Simulation summary

amorphous In-Ga-Zn-O (In:Ga:Zn = 3:2:1), O atom (bonded to 1 Ga and 2 Zn at 1.80 to 1.92 Å), defect-free, quenched sample 5; HSE06 on r²SCAN geometries (remark: such values missed their lab check; a learned potential made the glass); ¹⁷O C_Q 5.61 MHz
amorphous In-Zn oxide (In:Zn = 2:1), O atom (bonded to 3 In and 1 Zn; 2.81 Å from the defect) at interstitial H (charge -1; as a hydroxyl; nearest metals Zn at 2.5 Å, In at 2.5 Å, Zn at 2.5 Å, In at 2.9 Å and Zn at 3.1 Å); LAK on r²SCAN geometries (remark: such values missed their lab check; a learned potential made the glass; it may ionize in a larger cell; metals trap two of the electrons, and in HSE06 such forms are almost never as stable as charge +1); ¹⁷O C_Q 3.08 MHz
a-In<sub>2</sub>O<sub>3</sub>, O atom (bonded to 3 In; 3.04 Å from the defect) at interstitial H (charge -1; as H on metal; nearest metals In at 1.7 Å, In at 2.2 Å, In at 2.6 Å, In at 2.8 Å and In at 2.9 Å); LAK on r²SCAN geometries (remark: such values missed their lab check; a learned potential made the glass; usually not the lowest form at this charge); ¹⁷O C_Q 4.84 MHz
amorphous indium zinc oxide with an atomic In:Zn ratio of 1:5, O atom (bonded to 1 In and 3 Zn; 2.82 Å from the defect) at an O vacancy holding one H (charge +1; as H on metal; the missing O was bonded to 2 In and 2 Zn; nearest metals Zn at 2.0 Å, Zn at 2.0 Å, In at 2.2 Å, In at 2.9 Å and Zn at 3.2 Å); HSE06 on r²SCAN geometries (remark: such values missed their lab check; a learned potential made the glass); ¹⁷O C_Q -2.87 MHz
amorphous indium zinc oxide with an atomic In:Zn ratio of 1:1, O atom (bonded to 1 In and 2 Zn; to 2 In and 2 Zn without the defect; 3.12 Å from the defect) at an O vacancy (charge +2; the missing O was bonded to 1 In and 2 Zn; nearest metals Zn at 2.1 Å, Zn at 2.1 Å, In at 2.5 Å, In at 3.4 Å and Zn at 3.5 Å); LAK on r²SCAN geometries (remark: such values missed their lab check; a learned potential made the glass); ¹⁷O C_Q 4.08 MHz
amorphous indium gallium oxide with an atomic In:Ga ratio of 1:5, O atom (bonded to 1 In and 2 Ga; 2.92 Å from the defect) at interstitial H (charge -1; as H on metal; nearest metals In at 1.8 Å, Ga at 2.5 Å, Ga at 2.7 Å, Ga at 2.9 Å and Ga at 3.0 Å); HSE06 on r²SCAN geometries (remark: such values missed their lab check; a learned potential made the glass; usually not the lowest form at this charge); ¹⁷O C_Q 6.81 MHz
amorphous indium gallium oxide with an atomic In:Ga ratio of 3:1, O atom (bonded to 2 In and 1 Ga; 3.36 Å from the defect) at interstitial H (charge -1; as a hydroxyl; nearest metals Ga at 2.4 Å, In at 2.4 Å, In at 2.5 Å, In at 2.7 Å and In at 3.5 Å); LAK on r²SCAN geometries (remark: such values missed their lab check; a learned potential made the glass; metals trap two of the electrons, and in HSE06 such forms are almost never as stable as charge +1; includes a lasting rearrangement of the glass); ¹⁷O C_Q 3.97 MHz
amorphous In-Ga-Zn-O (In:Ga:Zn = 2:1:1), O atom (neighbours Ga at 1.82 Å (which has 4 O), Zn at 2.08 Å (4 O), Zn at 2.09 Å (4 O), In at 2.26 Å (4 O); 2.1 Å from the defect) at an O vacancy (charge 0; the missing O was bonded to 1 In and 2 Ga; nearest metals In at 1.6 Å, Ga at 1.7 Å, Ga at 2.2 Å, Zn at 3.4 Å and Zn at 3.5 Å); r2SCAN meta-GGA (remark: such values missed their lab check; a learned potential made the glass); ¹⁷O C_Q 2.51 MHz; EFG tensor asymmetry 0.71
amorphous gallium zinc oxide with an atomic Ga:Zn ratio of 2:1, O atom (bonded to 2 Ga and 1 Zn; 3.13 Å from the defect) at an O vacancy (charge +2; the missing O was bonded to 2 Ga and 1 Zn; nearest metals Ga at 2.1 Å, Zn at 2.1 Å, Ga at 2.5 Å, Zn at 2.8 Å and Ga at 3.1 Å); LAK on r²SCAN geometries (remark: such values missed their lab check; a learned potential made the glass; includes a lasting rearrangement of the glass); ¹⁷O C_Q 4.82 MHz
amorphous In-Ga-Zn oxide (In:Ga:Zn = 1:1:2), O atom (bonded to 2 In and 1 Ga; 3.70 Å from the defect) at an O vacancy with one H 2.4 Å away (charge -1; as H on metal; the missing O was bonded to 1 In, 1 Ga and 2 Zn; the metals nearest to the vacant site are Zn at 1.5 Å, Zn at 1.6 Å, In at 2.0 Å, Ga at 3.0 Å and Ga at 3.6 Å); HSE06 on r²SCAN geometries (remark: such values missed their lab check; a learned potential made the glass; it may ionize in a larger cell; metals trap two of the electrons, and in HSE06 such forms are almost never as stable as charge +1; includes a lasting rearrangement of the glass); ¹⁷O C_Q 5.38 MHz
amorphous indium zinc oxide with an atomic In:Zn ratio of 5:1, O atom (bonded to 3 In and 1 Zn; 3.01 Å from the defect) at an O vacancy holding two H (charge 0; as two H on metals; the missing O was bonded to 3 In; nearest metals In at 1.8 Å, In at 2.3 Å, In at 2.4 Å, In at 3.1 Å and In at 3.3 Å); r2SCAN meta-GGA (remark: such values missed their lab check; a learned potential made the glass; the sign means little, as η is near 1); ¹⁷O C_Q -3.27 MHz; EFG tensor asymmetry 0.90
amorphous indium gallium oxide with an atomic In:Ga ratio of 2:1, O atom (bonded to 3 In at 2.04 to 2.05 Å), defect-free, quenched sample 7; HSE06 on r²SCAN geometries (remark: such values missed their lab check; a learned potential made the glass); ¹⁷O C_Q 5.72 MHz